First-principles data

When an individual ruthenium atom adsorbed on the (111) surface of gold under an equibiaxial compressive strain of 1.5% is calculated with r2SCAN+rVV10, the nearest-neighbor Au distance at the lowest-energy site is 2.61 angstrom, the z$_{ad}$ − z$_{top}$(clean) at the lowest-energy site is 1.89 angstrom, the Bader charge q in the most favorable site is 0.45 e and the abs(μ$_{spin}$) on the adatom (Hirshfeld, lowest site) is 2.83 μB.